## LuPtGe in Pnma, r2SCAN structure, axes b < a < c
PBEsol results
areal ballistic conductance for transport normal to the (111) plane: 0.483 ×10¹⁵ S/m²

## dissociative electron ionisation of an isolated SiH$_{2}$(NH$_{2}$)$_{2}$ molecule giving neutral SiH(NH$_{2}$)$_{2}$, H⁺ and 2 outgoing electrons
B2GP-PLYP-D3(BJ)//ωB97X-D3(BJ) results
remark: not checked against measurements
0 K thermochemical limit for the reaction: 17.45 eV

## amorphous Ga$_{2}$O$_{3}$ (a-Ga$_{2}$O$_{3}$), Ga atom (neighbours O at 1.90, 1.92, 1.93, 2.05 and 2.12 Å; nearest metal Ga at 2.90 Å; 3.71 Å from the defect) at an O vacancy (charge +1; the missing O was bonded to 3 Ga; nearest metals Ga at 1.7 Å, Ga at 2.0 Å, Ga at 2.3 Å, Ga at 3.3 Å and Ga at 3.3 Å)
r²SCAN results
remark: not checked against measurements; a learned potential made the glass; this method's Ga and In couplings were 30 to 70% too small in two measured radicals; the isotropic part lacks core polarization; this form is never the stable one in HSE06
⁶⁹Ga isotropic HFC constant: 87.0 MHz
⁶⁹Ga principal hyperfine coupling (smallest in magnitude): 85.2 MHz
⁶⁹Ga hyperfine principal value (intermediate in magnitude): 85.6 MHz
principal ⁶⁹Ga HFCC (largest in magnitude): 90.2 MHz

## Si, substitutional rhenium (Re$_{\mathrm{Si}}$), total magnetization (μB): 2 for q = +1, 1 for q = 0
HSE06 + one-dimensional multiphonon theory results
remark: other routes probably dominate; such values missed their lab check badly, and real capture can be far faster
direct non-radiative multiphonon capture cross-section for holes at 300 K, defect initially in charge state 0: 5.1e-21 cm²
direct non-radiative multiphonon capture cross-section for holes at 150 K, defect initially in charge state 0: 8.6e-21 cm²
direct non-radiative multiphonon capture cross-section for holes at 450 K, defect initially in charge state 0: 3.5e-21 cm²
direct multiphonon rate coefficient for hole capture at T = 300 K into the defect with initial charge q = 0: 7.9e-14 cm³/s
activation energy of the hole capture cross section near 300 K for charge state 0: -0.02 eV

## CH3CHO adsorbed on Rh(111)
rev-vdW-DF2 results
remark: some starts fell apart, so it may be short-lived
ΔE$_{ZPE}$,ads: 0.04 eV
q$_{Bader}$(ads): -0.39 e
adsorption-induced work function change at a coverage of one adsorbate per 1.01 nm²: -0.41 eV
ω$_{max}$ of the adsorbate (harmonic): 3020 1/cm

## amorphous InGaZnO4 of low density (5.53 g/cm³), O atom (bonded to 3 In and 1 Zn at 1.95 to 2.30 Å), defect-free, quenched sample 1
r2SCAN with semicore states results
remark: such values missed their lab check; a learned potential made the glass
NQCC C_Q for ¹⁷O: 3.07 MHz

## fluorinated w-ZnO(10$\bar{1}$0) (11.9 F/nm²), reaction Zn* + F* + HNMe2(g) → Zn(NMe2)* + HF(g) at a top Zn atom (originally bonded to 4 F and 1 O), 1.34 nm² supercell
r2SCAN+rVV10 results
remark: not checked against measurements; the surface is metastable, as it has a lower form
reaction energy of the ligand uptake step: -0.06 eV

## Co (0001), bare, reaction MoO2Cl2 → MoO2Cl* + Cl* at a full inhibitor layer of aniline (bound by aniline → C6H6N* + ½ H2; 2.0 per nm²), less one molecule per cell,, surface cell area 1.47 nm²
r2SCAN+rVV10 results
remark: not checked against measurements
ΔE$_{rxn}$ (separated reactants → adsorbed products): -3.11 eV

## P21/c HfO$_{2}$ with 12.5% of the cations replaced by Nd, charge-balanced by O vacancies at 3.12% site concentration, fully relaxed Hf$_{28}$Nd$_{4}$O$_{62}$ supercell, one special quasi-random structure
r²SCAN results
average clamped static dielectric constant: 18.3
lowest principal low-frequency permittivity at constant strain, electronic plus ionic: 15.7
median principal value of the static relative permittivity tensor, constant strain: 18.8
largest principal static dielectric constant at fixed strain: 20.3

## gaseous TeMe(vinyl), name: methyl(vinyl)tellurium
ωB97M-V//ωB97X-D3(BJ) results
remark: not checked against measurements
vertical ionization energy: 7.75 eV
adiabatic ionization energy: 7.69 eV

## interstitial Ti inside the layer in free-standing monolayer 2H-MoTe2
HSE06 results
remark: such sites, shapes and spins missed their lab check
total spin magnetisation (q = +1): 1 μB
Ti–Mo bond length to the nearest neighbor (q = +1): 2.49 Å
Bader partial charge on the Ti atom, cell charge +1: 1.34 e
total spin magnetisation (q = 0): 0.0 μB
Ti–Mo bond length to the nearest neighbor (q = 0): 2.46 Å
Bader partial charge on the Ti atom, cell charge 0: 1.36 e

## dangling bond of Ge3≡Ge• type near the Ge(001)/SiO$_{2}$ interface, 0.7 Å into the Ge from interface 1, total charge +1, reaction: Ge-H + H on an anion → bare Ge + H2
r2SCAN + harmonic transition-state theory results
remark: one path at one site in one model; only H's modes are counted; no tunnelling; not checked against measurements
k$_{r}$,H/k$_{r}$,D at 125 °C: 2.0
k$_{r}$,H/k$_{r}$,D at 400 °C: 1.9

## gas-phase reaction Nb(NMe2)5 + SiH4 → NbH(NMe2)4 + SiH3(NMe2)
ωB97M(2)//PBE0-D3(BJ) results
remark: not checked against measurements
molar enthalpy of reaction, Δ_rH_m, at 298 K: 24.3 kJ mol⁻¹

## atomic Mo adsorbed on Mo(110) precovered with 4.5 CN per nm², supercell area of 1.12 nm²
optB88-vdW//rev-vdW-DF2 results
remark: the same calculation in rev-vdW-DF2 missed its lab check on clean surfaces
formation energy relative to Mo(s): 0.43 eV
adsorption energy difference from the bare surface (positive if weaker): -0.60 eV

## gaseous HfMe(NMe2), name: (dimethylamido)(methyl)hafnium
CCSD(T)//ωB97X-D3(BJ) results
remark: not checked against measurements; more diffuse functions might bind the anion more
negative-ion vertical detachment energy: 0.21 eV

## Al4Ca in I4/mmm, (100) top surface, current in that plane and perpendicular to [010], single crystal with fully diffuse surfaces
r2SCAN + a Boltzmann size-effect model results
remark: not checked against measurements; its bulk resistivity comes from a calculation that missed its lab check
electrical resistivity at T = 295 K for a square cross-section interconnect line with 5 nm width: 148 μΩ-cm
electrical resistivity at T = 295 K for a square cross-section interconnect line with 10 nm width: 97.0 μΩ-cm
electrical resistivity at T = 295 K for a square cross-section interconnect line with 20 nm width: 71.6 μΩ-cm

## GaEt3 adsorbed on bare TiN(100), coverage 0.86 per nm², intact
vdW-DF2 results
remark: the same calculation in r2SCAN+rVV10 missed its lab check
adsorption energy (negative if bound): -0.92 eV

## the reaction HCOO* → CO2* + H* on Ru(10-11)
harmonic transition-state theory on RPBE//rev-vdW-DF2 results
base-10 logarithm of the forward reaction rate constant in s⁻¹ at 200 °C: 4.9
base-10 logarithm of the forward reaction rate constant in s⁻¹ at 300 °C: 6.2
base-10 logarithm of the forward reaction rate constant in s⁻¹ at 400 °C: 7.2
log10 of the reverse reaction rate per site in s⁻¹ at unit coverages and 300 °C: 8.0

## m-HfO$_{2}$, cobalt interstitial defect (Co$_{\mathrm{i}}$), total magnetization (μB): 1 for q = 0, 0 for q = -1
DD-r2SCAN results
remark: the host also self-traps holes; such values missed their lab check
vertical emission energy for radiative hole capture at charge state -1: 4.90 eV

## α-quartz SiO$_{2}$(0001) with 9.7 geminal OH groups per nm², etch step (*O)Si(OH)3 + HCOOH(g) → *OH + Si(OCHO)(OH)3(g) (HCOOH breaking the last Si-O back bond; once the site has reacted with 1 H2O), 1.44 nm² supercell
transition-state theory on RPBE//r2SCAN+rVV10 results
remark: r2SCAN+rVV10 missed its lab check on barriers
log10 of the rate per empty site in s⁻¹ for gas-phase reactant at 1 Torr crossing the barrier at 25 °C: -46.3
log10 of the rate per empty site in s⁻¹ for gas-phase reactant at 1 Torr crossing the barrier at 250 °C: -26.6
log10 of the rate per empty site in s⁻¹ for gas-phase reactant at 1 Torr crossing the barrier at 600 °C: -16.0
log10 of the rate coefficient in s⁻¹ for crossing the activation barrier from the adsorbed state, 25 °C: -41.0
log10 of the rate coefficient in s⁻¹ for crossing the activation barrier from the adsorbed state, 250 °C: -18.7
log10 of the rate coefficient in s⁻¹ for crossing the activation barrier from the adsorbed state, 600 °C: -6.8

## one Zr atom on substrate-free graphene with a V$_{6}$ hole (one C6 ring removed) and one F attached to each of its 6 rim atoms
r2SCAN+rVV10 results
remark: this method missed its lab check; a lower state that displaces an atom of the sheet isn't counted
binding energy at the most stable site, relative to the free atom (positive = bound): 2.21 eV
energy of the Zr atom at its global minimum site, bulk Zr as reference: 3.75 eV
energy at the most stable site relative to an adatom on the pristine sheet: -0.35 eV

## cubic TaC, manganese dopant on a tantalum site (Mn$_{\mathrm{Ta}}$)
r²SCAN results
remark: not checked against measurements
defect relaxation volume: -1.0 Å3
solute local moment: 3.7 μB
defect-induced change in total magnetic moment: 3.9 μB
rate of change of formation energy with (001) in-plane biaxial tensile strain: 33 meV/%
dE_f/dε (uniaxial stress ∥ [100], tensile ε > 0): 14 meV/%

## a free-standing (10-10) film of 6 cation layers cut from wurtzite (P63mc) AlN, 2×1 cell, with 4 H2O taken up on each face per 31 Å² cell
r2SCAN+rVV10 results
remark: this method missed its lab check
surface energy (mean of both faces, relative to the crystal and free H2O at 0 K): -2.6 J/m^2
adsorption energy per H$_{2}$O relative to the bare film (negative if favorable): -2.503 eV

## Ti(CH2) adsorbed on Si-terminated TiSi(210) (axes b < c < a)
r2SCAN+rVV10//rev-vdW-DF2 results
remark: the same calculation in rev-vdW-DF2 missed its lab check
reaction energy of formation from solid titanium, gaseous CH$_{4}$ and gaseous H$_{2}$: 1.41 eV

## electron-impact cracking of InI$_{2}$ gas to InI⁺ + I + 2e⁻
B2GP-PLYP-D3(BJ)//ωB97X-D3(BJ) results
remark: not checked against measurements
0 K thermochemical limit for the reaction: 9.74 eV

## hexagonal VN in P$\bar{6}$m2, aluminum impurity atoms dissolved, Δμ$_{i}$ ≤ 0 and vacancy E$_{f}$ ≥ 0 as the only bounds on the rich limits, no limits from other compounds
optB86b-vdW on r2SCAN geometries results
remark: not checked against measurements; a structure wasn't relaxed in its final electronic state
equilibrium E$_{a}$ for interstitial diffusion from the ground-state site, V-rich: 8.32 eV
equilibrium E$_{a}$ for interstitial diffusion from the ground-state site, N-rich: 11.05 eV

## the gas-phase dissociative ionization e⁻ + Bi(OMe) → Bi + OCH3⁺ (rearranged) + 2 e⁻
PBE0-D3(BJ)//ωB97X-D3(BJ) results
remark: not checked against measurements
0 K thermochemical limit for the reaction: 9.46 eV

## monoclinic (P21/c) HfO2 with La on 12.5% of the cation sites, Ce on 6.25% of the cation sites and compensating vacancies on 3.12% of the O sites, stress-free, one quasi-random Hf26La4Ce2O62 cell
HSE06 results
average clamped static dielectric constant: 20.1
lowest principal low-frequency permittivity at constant strain, electronic plus ionic: 17.6
median principal value of the static relative permittivity tensor, constant strain: 20.8
largest principal static dielectric constant at fixed strain: 21.9

## amorphous indium gallium zinc oxide with an atomic ratio of In:Ga:Zn = 4:1:1, O atom (bonded to 3 In and 1 Zn; 2.51 Å from the defect) at interstitial H (charge +1; as a hydroxyl; nearest metals In at 2.3 Å, In at 2.6 Å, Zn at 2.6 Å, In at 2.6 Å and In at 2.8 Å)
HSE06 on r2SCAN geometries results
remark: such values missed their lab check; a learned potential made the glass
NQCC C_Q for ¹⁷O: 2.45 MHz

## amorphous indium gallium zinc oxide with an atomic ratio of In:Ga:Zn = 1:3:6, Ga atom (bonded to 4 O; 3.90 Å from the defect) at interstitial H (charge -1; as H on metal; nearest metals Zn at 1.7 Å, In at 1.8 Å, In at 2.7 Å, Zn at 3.3 Å and In at 3.4 Å)
r²SCAN results
remark: not checked against measurements; a learned potential made the glass; usually not the lowest form at this charge; without the cell's charged background, about 0.2 eV higher per unit of positive charge; with the core hole its sign may differ
initial-state chemical shift of the Ga 1s binding energy from its mean in the defect-free film: 0.05 eV
initial-state gallium 1s core-electron binding energy minus that of the same atom without the defect: -0.07 eV

## cyclo[CH2CH2CH2CHCH] adsorbed on Al-terminated γ-TiAl(110)
optB88-vdW//rev-vdW-DF2 results
remark: the same calculation in rev-vdW-DF2 missed its lab check on binding energies
harmonic free energy of adsorption at 10 Pa and 200 °C: 0.60 eV
harmonic free energy of adsorption at 10 Pa and 300 °C: 0.84 eV
harmonic free energy of adsorption at 10 Pa and 400 °C: 1.07 eV

## SiO$_{2}$ on a Si(001) substrate (model #3), Si dangling bond (backed by three Si, a centre of the Pb family) with added H near the interface, 0.9 Å on the silicon side of interface no. 1
HISS results
remark: one site in one model; a lower structure may be missing; the same calculation in HSE06 missed its lab check
ΔE$_{pass}$ (molecular H$_{2}$ reference, E$_{F}$ at Si midgap, negative if exothermic): -1.24 eV